According to r²SCAN + T-matrix and Boltzmann transport, Cr on Al's site in wurtzite AlN (space group P63mc) (charge +1, 2 unpaired electrons, no free-carrier scattering, 1e20 defects/cm³, averaged over directions) (remark: this method missed its lab check on dopants that give free carriers; the defect's scattering is probably a little low; leaves out scattering by the defect's spin or reorientation) has a lattice thermal conductivity at 300 K with a boundary scattering length of 20 nm of 30.9 W/m-K, a lattice thermal conductivity at 300 K with a boundary scattering length of 100 nm of 69.2 W/m-K and a lattice thermal conductivity at 300 K with a boundary scattering length of 1000 nm of 129 W/m-K.